Computed values

germanium(IV) nitride (P31c, trigonal), neutral nitrogen vacancy defect (Vac_N) (site 1 of 4), 28-atom cell / PBEsol / mean outward NN displacement Δr around the defect: -0.076 Å / largest displacement magnitude among host-lattice atoms: 0.128 Å